Simulation summary

compound  symmetry  lab value  functional  remark  result
Ag2HfTe3  C2/m, No. 12  -  DFT-r2SCAN  -  κL along a at 300 K (BTE, r2SCAN) 0.76 W/m-K; lattice thermal conductivity along the b axis at 300 K (BTE, r2SCAN) 1.02 W/m-K; κL,c(300 K) from DFT (r2SCAN) + phonon BTE 0.62 W/m-K; phonon mean free path at which the normalized cumulative κL reaches 0.5 (BTE with r2SCAN, T = 300 K) 38.5 nm; isotopically pure average lattice thermal conductivity at 300 K (r2SCAN, BTE) 0.81 W/m-K; proportion of heat-carrying phonon scattering due to four-phonon interactions in an r2SCAN BTE calculation at 300 K 19.0 %
Mg2CdTe3  Cc  -  r2SCAN+rVV10  -  κL along a at 300 K (BTE, r2SCAN) 4.76 W/m-K; lattice thermal conductivity along the b axis at 300 K (BTE, r2SCAN) 4.12 W/m-K; κL,c(300 K) from DFT (r2SCAN) + phonon BTE 4.76 W/m-K; phonon mean free path at which the normalized cumulative κL reaches 0.5 (BTE with r2SCAN, T = 300 K) 155.1 nm; isotopically pure average lattice thermal conductivity at 300 K (r2SCAN, BTE) 4.54 W/m-K; proportion of heat-carrying phonon scattering due to four-phonon interactions in an r2SCAN BTE calculation at 300 K 18.0 %
pyrite-type ZnSe2  Pa-3, No. 205  -  DFT-r2SCAN  -  κL along a at 300 K (BTE, r2SCAN) 1.43 W/m-K; lattice thermal conductivity along the b axis at 300 K (BTE, r2SCAN) 1.43 W/m-K; κL,c(300 K) from DFT (r2SCAN) + phonon BTE 1.43 W/m-K; phonon mean free path at which the normalized cumulative κL reaches 0.5 (BTE with r2SCAN, T = 300 K) 11.2 nm; isotopically pure average lattice thermal conductivity at 300 K (r2SCAN, BTE) 1.43 W/m-K; proportion of heat-carrying phonon scattering due to four-phonon interactions in an r2SCAN BTE calculation at 300 K 12.2 %
Al2SiTe  I-42d  -  DFT-r2SCAN  -  κL along a at 300 K (BTE, r2SCAN) 16.28 W/m-K; lattice thermal conductivity along the b axis at 300 K (BTE, r2SCAN) 16.28 W/m-K; κL,c(300 K) from DFT (r2SCAN) + phonon BTE 14.77 W/m-K; phonon mean free path at which the normalized cumulative κL reaches 0.5 (BTE with r2SCAN, T = 300 K) 188.4 nm; isotopically pure average lattice thermal conductivity at 300 K (r2SCAN, BTE) 16.59 W/m-K; proportion of heat-carrying phonon scattering due to four-phonon interactions in an r2SCAN BTE calculation at 300 K 7.8 %
Mg2AgAlPo4  I-42m, No. 121  -  DFT-r2SCAN  -  κL along a at 300 K (BTE, r2SCAN) 1.49 W/m-K; lattice thermal conductivity along the b axis at 300 K (BTE, r2SCAN) 1.49 W/m-K; κL,c(300 K) from DFT (r2SCAN) + phonon BTE 1.37 W/m-K; phonon mean free path at which the normalized cumulative κL reaches 0.5 (BTE with r2SCAN, T = 300 K) 43.2 nm; isotopically pure average lattice thermal conductivity at 300 K (r2SCAN, BTE) 1.45 W/m-K; proportion of heat-carrying phonon scattering due to four-phonon interactions in an r2SCAN BTE calculation at 300 K 29.0 %
RbInTe2  I4/mcm  -  DFT-r2SCAN  -  κL along a at 300 K (BTE, r2SCAN) 0.69 W/m-K; lattice thermal conductivity along the b axis at 300 K (BTE, r2SCAN) 0.69 W/m-K; κL,c(300 K) from DFT (r2SCAN) + phonon BTE 2.09 W/m-K; phonon mean free path at which the normalized cumulative κL reaches 0.5 (BTE with r2SCAN, T = 300 K) 11.1 nm; isotopically pure average lattice thermal conductivity at 300 K (r2SCAN, BTE) 1.17 W/m-K; proportion of heat-carrying phonon scattering due to four-phonon interactions in an r2SCAN BTE calculation at 300 K 16.5 %
Sr3MoN4  C2/c, No. 15  -  DFT-r2SCAN  -  κL along a at 300 K (BTE, r2SCAN) 1.66 W/m-K; lattice thermal conductivity along the b axis at 300 K (BTE, r2SCAN) 1.65 W/m-K; κL,c(300 K) from DFT (r2SCAN) + phonon BTE 2.09 W/m-K; phonon mean free path at which the normalized cumulative κL reaches 0.5 (BTE with r2SCAN, T = 300 K) 37.7 nm; isotopically pure average lattice thermal conductivity at 300 K (r2SCAN, BTE) 1.80 W/m-K; proportion of heat-carrying phonon scattering due to four-phonon interactions in an r2SCAN BTE calculation at 300 K 8.0 %
MgZn4O5  P3m1  -  DFT-r2SCAN  -  κL along a at 300 K (BTE, r2SCAN) 35.90 W/m-K; lattice thermal conductivity along the b axis at 300 K (BTE, r2SCAN) 35.90 W/m-K; κL,c(300 K) from DFT (r2SCAN) + phonon BTE 19.11 W/m-K; phonon mean free path at which the normalized cumulative κL reaches 0.5 (BTE with r2SCAN, T = 300 K) 78.6 nm; isotopically pure average lattice thermal conductivity at 300 K (r2SCAN, BTE) 33.19 W/m-K; proportion of heat-carrying phonon scattering due to four-phonon interactions in an r2SCAN BTE calculation at 300 K 9.0 %
BaMgCoN2  C2/m, No. 12  -  DFT-r2SCAN  without scattering by spins  κL along a at 300 K (BTE, r2SCAN) 3.51 W/m-K; lattice thermal conductivity along the b axis at 300 K (BTE, r2SCAN) 4.67 W/m-K; κL,c(300 K) from DFT (r2SCAN) + phonon BTE 4.10 W/m-K; isotopically pure average lattice thermal conductivity at 300 K (r2SCAN, BTE) 4.65 W/m-K; lattice thermal conductivity along the most conductive direction at 300 K (BTE, r2SCAN) 5.78 W/m-K
Ca3MoO6  R-3, No. 148  -  DFT-r2SCAN  -  κL along a at 300 K (BTE, r2SCAN) 6.75 W/m-K; lattice thermal conductivity along the b axis at 300 K (BTE, r2SCAN) 6.75 W/m-K; κL,c(300 K) from DFT (r2SCAN) + phonon BTE 6.00 W/m-K; phonon mean free path at which the normalized cumulative κL reaches 0.5 (BTE with r2SCAN, T = 300 K) 47.9 nm; isotopically pure average lattice thermal conductivity at 300 K (r2SCAN, BTE) 6.56 W/m-K; proportion of heat-carrying phonon scattering due to four-phonon interactions in an r2SCAN BTE calculation at 300 K 3.3 %
skippenite (Bi2TeSe2)  -  thermal conductivity = 1.45 W/(m K) (total, n-type)  r2SCAN+rVV10  -  κL along a at 300 K (BTE, r2SCAN) 2.17 W/m-K; lattice thermal conductivity along the b axis at 300 K (BTE, r2SCAN) 2.17 W/m-K; κL,c(300 K) from DFT (r2SCAN) + phonon BTE 0.79 W/m-K; phonon mean free path at which the normalized cumulative κL reaches 0.5 (BTE with r2SCAN, T = 300 K) 23.0 nm; isotopically pure average lattice thermal conductivity at 300 K (r2SCAN, BTE) 1.71 W/m-K; proportion of heat-carrying phonon scattering due to four-phonon interactions in an r2SCAN BTE calculation at 300 K 7.3 %
LaHS  P63/mmc, No. 194  -  DFT-r2SCAN  -  κL along a at 300 K (BTE, r2SCAN) 13.04 W/m-K; lattice thermal conductivity along the b axis at 300 K (BTE, r2SCAN) 13.04 W/m-K; κL,c(300 K) from DFT (r2SCAN) + phonon BTE 10.01 W/m-K; phonon mean free path at which the normalized cumulative κL reaches 0.5 (BTE with r2SCAN, T = 300 K) 36.8 nm; isotopically pure average lattice thermal conductivity at 300 K (r2SCAN, BTE) 12.61 W/m-K; proportion of heat-carrying phonon scattering due to four-phonon interactions in an r2SCAN BTE calculation at 300 K 5.1 %